NdInTe4 (P4/nbm) | r2SCAN+rVV10 | formation energy -0.79 eV per atom
BaYGa2 (Pmmn) | DFT-PBE | formation energy -0.49 eV per atom
La2Ni2I (P-6m2) | DFT-r2SCAN | formation energy -0.78 eV per atom
chalcopyrite BeCN2 (I-42d) | DFT-r2SCAN | formation energy -0.46 eV per atom